Within r2SCAN+rVV10 on rev-vdW-DF2 geometries, an ordered monolayer of the thiol C7H8S (R-SH → RS* + ½ H2, R = benzyl) on pristine Au(111) (3.43 molecules per nm², 1 per cell) (remark: not checked against measurements; without the metal adatoms that real thiolates bind; without the herringbone reconstruction) is found to have a reaction energy per molecule relative to the uncoated surface and gas-phase molecules (negative = favorable) of -1.06 eV. Within r2SCAN, an O atom (bonded to 1 In and 2 Ga; 3.15 Å from the defect) at an O vacancy holding one H (charge -1; as H on metal; the missing O was bonded to 2 In, 1 Ga and 1 Zn; nearest metals Ga at 1.8 Å, In at 1.9 Å, Zn at 2.6 Å, In at 3.0 Å and Ga at 3.6 Å) in amorphous 1:3:2 indium-gallium-zinc oxide (remark: not checked against measurements; a learned potential made the glass; it may ionize in a larger cell; metals trap two of the electrons, and in HSE06 such forms are almost never as stable as charge +1; without the cell's charged background, about 0.2 eV higher per unit of positive charge; with the core hole its sign may differ) is found to have an initial-state chemical shift of the O 1s binding energy from its mean in the defect-free film of -0.44 eV and an initial-state oxygen 1s core-electron binding energy minus that of the same atom without the defect of -0.10 eV. an interstitial O₂ molecule in amorphous In-Ga-Zn oxide (In:Ga:Zn = 2:1:2) (at a site beside a void where it rests at charge 0 as a triplet O2 molecule, with O bonded to Zn at 2.45 Å, and O bonded to no metal, Fermi level at the conduction band minimum, against O2 gas) was studied in DD-PBE0 (remark: a learned potential made the glass; not checked against measurements, and a related check on crystals missed; without dispersion; one site in one model), where its E^f (q = -1) equals 0.54 eV and its E^f (q = -2) equals -0.07 eV. Within transition-state theory on r2SCAN+rVV10, (dimethylamino)trimethylsilane adsorbed on native copper oxide modeled as Cu₂O(100) with 5.6 bridging OH nm⁻² (1.43 nm² cell) (remark: not checked against measurements) is found to have a molecular desorption activation energy from the local Arrhenius slope at 250 °C of 0.89 eV, a log10 of the prefactor of molecular desorption in s⁻¹ at 250 °C of 17.8, a log10 of the first-order rate constant for molecular desorption in s⁻¹ at 150 °C of 7.2, a log10 of the first-order rate constant for molecular desorption in s⁻¹ at 250 °C of 9.2, a log10 of the first-order rate constant for molecular desorption in s⁻¹ at 350 °C of 10.6 and a log10 of the first-order rate constant for molecular desorption in s⁻¹ at 450 °C of 11.5. Within PBEsol, the polar Pca2₁ phase of ZrO₂ with 3.12 cat.% Ba and compensating vacancies on 1.56% of O sites (stress-free, one quasi-random Zr31BaO63 cell) is found to have a mean static dielectric constant at fixed strain of 26.7, an εaa(0) at fixed strain, a being the long axis of 23.2, a strain-clamped static dielectric constant εbb of 28.3 and a low-frequency dielectric constant along [001], the polar axis, at constant strain of 28.5. Within PBE0-D3(BJ)/SMD//B3LYP-D4, the Si(SiH₃)(OH)₂-H + H₂O₂ reaction (aqueous Si-H oxidation, cluster model of Si) (3 further explicit waters, etchant at 1 mol/L, multistep oxidation) (remark: this method missed its lab check; the change with temperature is unreliable) is found to have a log10 of the Eyring rate constant per bond (s⁻¹) at 80 °C and 1 M etchant of -3.6. CHCHCHCHCH* formation from adsorbed cyclopentadienyl on Mo(110) was studied in rev-vdW-DF2, where its dTS(C–C) of the breaking bond equals 2.00 Å, its transition-state imaginary-mode wavenumber with immobile slab atoms, sign dropped equals 417 cm-1, its transition-state net Bader charge of the adsorbate equals -1.38 e and its ΔZPE‡ (forward) equals -0.09 eV. Within ωB97M-V/SMD//B3LYP-D4, the breaking in water of the silicon–oxygen bond of Si(OH)₂F-OSiH₃, a cluster mimicking SiO₂, by NH₂OH binding through its own oxygen (3 further explicit waters, etchant at 1 mol/L, associative path) (remark: this method missed its lab check) is found to have a Gibbs free energy of the product complex relative to the separated reactants at 25 °C of 18.7 kJ mol⁻¹.